Simulation summary

Calculations on an O atom (bonded to 2 In and 1 Zn at 1.90 to 2.09 Å) in amorphous InGaZnO4 of low density (5.53 g/cm³) (defect-free, quenched sample 4) with HSE06 on r²SCAN geometries (remark: such values missed their lab check; a learned potential made the glass) yield a C_Q(¹⁷O) of 2.75 MHz. Calculations on an O atom (bonded to 4 In; 3.41 Å from the defect) at an O vacancy (charge +2; the missing O was bonded to 4 In; nearest metals In at 2.3 Å, In at 2.3 Å, In at 2.5 Å, In at 2.6 Å and Ga at 3.7 Å) in amorphous InGaZnO_x (In/Ga/Zn molar ratio 4/1/1) with DFT-r2SCAN (remark: such values missed their lab check; a learned potential made the glass) yield a C_Q(¹⁷O) of -2.53 MHz and a quadrupolar asymmetry of 0.74. Calculations on an O atom (bonded to 2 In and 1 Ga at 1.84 to 2.20 Å) in amorphous InGaZnO_x (In/Ga/Zn molar ratio 1/3/6) (defect-free, quenched sample 3) with HSE06 on r²SCAN geometries (remark: such values missed their lab check; a learned potential made the glass) yield a C_Q(¹⁷O) of 5.70 MHz. Calculations on an O atom (bonded to 3 Ga; 3.83 Å from the defect) at interstitial H (charge +1; as a hydroxyl; nearest metals Ga at 2.5 Å, Ga at 2.6 Å, Ga at 2.9 Å, Ga at 3.0 Å and Ga at 3.3 Å) in amorphous Ga$_{2}$O$_{3}$ (a-Ga$_{2}$O$_{3}$) with DFT-r2SCAN (remark: such values missed their lab check; a learned potential made the glass) yield a C_Q(¹⁷O) of 4.24 MHz and a quadrupolar asymmetry of 0.72. Calculations on an O atom (bonded to 4 In at 2.05 to 2.43 Å) in indium gallium oxide (amorphous, 2 In per 1 Ga) (defect-free, quenched sample 2) with LAK on r²SCAN geometries (remark: such values missed their lab check; a learned potential made the glass) yield a C_Q(¹⁷O) of -3.01 MHz. Calculations on an O atom (bonded to 5 In at 2.23 to 2.43 Å) in amorphous In-Zn oxide (In:Zn = 2:1) (defect-free, quenched sample 2) with r²SCAN with semicore states (remark: such values missed their lab check; a learned potential made the glass) yield a C_Q(¹⁷O) of 2.90 MHz. With DFT-r2SCAN, we obtain for an O atom (bonded to 3 In and 1 Zn; 3.48 Å from the defect) at interstitial H (charge -1; as H on metal; nearest metals In at 1.9 Å, In at 1.9 Å, Zn at 2.8 Å, Zn at 2.9 Å and In at 3.1 Å) in amorphous In-Zn oxide (In:Zn = 5:1) (remark: such values missed their lab check; a learned potential made the glass; usually not the lowest form at this charge; includes a lasting rearrangement of the glass) a C_Q(¹⁷O) of -2.68 MHz and a quadrupolar asymmetry of 0.51. With DFT-r2SCAN, we obtain for an O atom (bonded to 3 Ga; to 2 Ga and 1 Zn without the defect; 3.87 Å from the defect) at an O vacancy holding one H (charge +1; as H on metal; the missing O was bonded to 2 Ga and 1 Zn; nearest metals Ga at 1.9 Å, Ga at 2.0 Å, Ga at 3.2 Å, Ga at 3.3 Å and Zn at 3.5 Å) in gallium zinc oxide (amorphous, 5 Ga per 1 Zn) (remark: such values missed their lab check; a learned potential made the glass) a C_Q(¹⁷O) of 5.40 MHz and a quadrupolar asymmetry of 0.85.